Calculated properties

CoSi2(111) without adsorbates, its outer trilayer consisting of one Co plane between two Si planes, surface Co atom (bonded to 7 Si, and to Al of the adsorbate; 0.5 Å below the adsorbate-free surface's top heavy atom) beside reacted AlH3(NMe3) (split into C3H11AlN (on Co and Si) and H (on Co)), 0.91 nm⁻² coverage; r2SCAN ΔSCF on r2SCAN+rVV10 geometries (remark: its lab check passed, but had no case like this; its calibration, in a metal, may not carry over; other products may be lower); core-level Co 2p3/2 binding energy (from the Fermi level, calibrated to one measured line) 778.65 eV
bare Co(0001) surface, surface Co atom (bonded to H and 9 Co; level with the adsorbate-free surface's top heavy atom; one of 6 alike) beside reacted AsH3 (split into As (on Co) and 3 × H (on Co)), 1.19 nm⁻² coverage; PBEsol ΔSCF on r2SCAN+rVV10 geometries (remark: its lab check passed, but had no case like this; its calibration, in a metal, may not carry over; other products may be lower; about the mean of a spin-split line); core-level Co 2p3/2 binding energy (from the Fermi level, calibrated to one measured line) 778.18 eV